Cs2MgZnTl2F8 (space group Amm2) | MN12-SX | calculated band gap 5.28 eV
SrIrCoB2 (space group I-4m2, #119), (100) slab, 5.6 Å film | r2SCAN meta-GGA | calculated band gap 0.00 eV
RbInP (space group C2/m), (010) surface, 6.2 Å film | optPBE-vdW | calculated band gap 0.31 eV
TaPtSi (space group Pnma) | HISS+SOC | calculated band gap 0.00 eV